{"formula": "Mg14HfSn", "sg": "Amm2", "case": "neutral missing magnesium atom (VMg) (site 7 of 7), 32 atoms/cell", "xc": "PBE", "N(E) within ~0.4 eV of EF [states/eV per atom]": 0.494}
{"formula": "beta-brass (CuZn)", "sg": "Pm-3m", "case": "(1 1 0) face, t_film = 18.8 Å", "xc": "PBE", "workfunction [eV]": 4.61}
{"formula": "Mo3WS4Te4", "case": "sheet", "xc": "PBE", "formation energy from the elements [eV/atom]": -0.49}
{"formula": "lutetium fluoride(11-20)", "sg": "P-3m1", "case": "t_film = 7.7 Å", "xc": "PBE", "electron affinity χ [eV]": 2.05}
{"formula": "PtPdS4", "case": "neutral missing platinum atom (VPt) in a sheet, 36-atom supercell, elemental reference states", "xc": "PBEsol", "defect formation energy [eV]": 4.16}
{"formula": "ordered In0.25Al0.75N", "sg": "Pm", "case": "neutral missing nitrogen atom (VN) (site 3 of 4), 32-atom supercell, elemental reference states", "xc": "PET-OMat-S (machine-learned potential)", "defect formation energy [eV]": 3.23}
{"formula": "In4NAs3(11-20)", "sg": "R3m", "case": "t_film = 6.1 Å", "xc": "r²SCAN", "electron affinity χ [eV]": 4.38}
{"formula": "YVS6", "sg": "Pm", "xc": "rev-vdW-DF2", "N(E) within ~0.2 eV of EF [states/eV per atom]": 0.306}
{"formula": "Nb4C2PS(11-20)", "sg": "P-6m2", "case": "t_film = 6.6 Å", "xc": "PET-OMAD-S (machine-learned potential)", "γ_surf [J m-2]": 2.29}
{"formula": "MgFeO2", "sg": "R-3m", "xc": "PBEsol", "N(E) within ~0.2 eV of EF [states/eV per atom]": 0.416, "degree of spin polarisation around EF [%]": -100, "highest spin magnetic moment among all atomic sites [μB]": 3.542}
{"formula": "NbMnP", "sg": "Pnma", "case": "(010) surface, 7.2 Å film", "xc": "PBE", "mean NN distance [Å]": 2.394, "geometric slab thickness excluding atomic radii [Å]": 5.586, "minimum nearest-neighbour distance [Å]": 2.275}
{"formula": "rutile ruthenium dioxide", "case": "neutral carbon interstitial (C_i), 24-atom supercell, Ru-rich conditions", "xc": "PBE", "defect formation energy [eV]": 3.25}
{"formula": "ordered MgSe0.5S0.5", "sg": "P4/mmm", "xc": "LDA", "mean atomic volume [Å³/atom]": 18.7}
{"formula": "CsCl-type CsI", "sg": "Pm-3m", "case": "neutral I vacancy, 32-atom cell, Cs-rich", "xc": "PW91", "remark": "doubtful: it includes the strain energy of another functional's geometry", "defect formation energy [eV]": 0.90}
{"formula": "Si2P2S", "sg": "Cmc21", "xc": "SevenNet-0 (machine-learned potential)", "remark": "without LO-TO splitting", "top zone-centre optical mode [cm^-1]": 428}
{"formula": "NaAgCl2", "sg": "P2/m", "case": "neutral Cl vacancy (site 3 of 4), 24-atom cell", "xc": "PBE", "remark": "doubtful: the moment doesn't fit the electron count, so bands are partly filled on this k-mesh", "computed largest eigenvalue gap in the neighborhood of the Fermi level [eV]": 1.311, "computed gap between the highest occupied and lowest unoccupied levels [eV]": 0.000}
{"formula": "MgZn2O3", "sg": "Immm", "case": "(001) surface, 4.5 Å film", "xc": "PBEsol", "workfunction [eV]": 5.64}
{"formula": "Pt2SSe3", "sg": "P2/m", "case": "sheet, 1 layer", "xc": "PBEsol", "VBM depth below vacuum [eV]": 4.79}
{"formula": "ordered InSe0.5S0.5", "sg": "P63mc", "case": "two-dimensional structure, 2-layer", "xc": "rVV10", "electron band mass [m_e]": 0.17}
{"formula": "Si2CO6", "sg": "C2", "xc": "LDA", "static εr": 5.6}
{"formula": "CdZn2O3", "sg": "P3m1", "case": "neutral missing oxygen atom (VO) (site 4 of 6), 36-atom supercell, elemental reference states", "xc": "MACE-MPA-0+D3(BJ) (machine-learned potential)", "defect formation energy [eV]": 3.92}
{"formula": "ordered W0.5Mo0.5STe", "sg": "Cm", "case": "two-dimensional structure, 1 ML", "xc": "rev-vdW-DF2", "electron affinity χ [eV]": 3.94}
{"formula": "alpha-cristobalite-like carbon dioxide(1 0 0)", "case": "t_film = 8.0 Å", "xc": "PBE", "VBM depth below vacuum [eV]": 7.69}
{"formula": "Zr2CN", "sg": "R-3m", "case": "silicon atom occupying a carbon lattice site (SiC), 1 of 8 replaced", "xc": "PET-OMat-S (machine-learned potential)", "substitutional energy [eV]": 3.03}
{"formula": "ordered AlAs0.375P0.125Sb0.5", "sg": "R3m", "xc": "PBEsol", "mean atomic volume [Å³/atom]": 25.7}
{"formula": "half-Heusler ScNiSb", "sg": "F-43m", "case": "neutral Sb vacancy, 48-atom cell", "xc": "LDA", "remark": "doubtful", "total spin moment per cell [μB]": 0.001, "highest spin magnetic moment among all atomic sites [μB]": 0.000}
{"formula": "ordered CdS0.5Se0.5", "sg": "P3m1", "case": "neutral selenium self-interstitial (Se_i), 36 atoms/cell", "xc": "HSE06", "computed largest eigenvalue gap in the neighborhood of the Fermi level [eV]": 1.535, "computed gap between the highest occupied and lowest unoccupied levels [eV]": 1.535}
{"formula": "In2PSb", "sg": "P3m1", "case": "(11-20) surface, 8.7 Å film", "xc": "PBE", "remark": "doubtful: it includes the strain energy of another functional's geometry", "γ_surf [J m-2]": 0.29}
{"formula": "Sc2Al", "case": "film with its surfaces parallel to the (11-20) planes, t ≈ 7 Å, outermost Sc atoms replaced with Zr", "xc": "PBE", "workfunction [eV]": 4.04}
{"formula": "B2NP", "sg": "R3m", "xc": "PBE", "remark": "doubtful: it includes the strain energy of another functional's geometry", "formation energy from the elements [eV/atom]": -0.38}
{"formula": "ordered In0.75Al0.25P0.75Sb0.25", "sg": "R3m", "case": "neutral missing antimony atom (VSb), 32 atoms/cell", "xc": "r²SCAN", "remark": "doubtful: the moment doesn't fit the electron count, so bands are partly filled on this k-mesh", "total spin moment per cell [μB]": 0.779, "highest spin magnetic moment among all atomic sites [μB]": 0.087}
{"formula": "ordered PtGe0.5Si0.5(0 1 0)", "sg": "P21/m", "case": "t_film = 3.7 Å", "xc": "RPBE", "N(E) within ~0.2 eV of EF [states/eV per atom]": 0.629}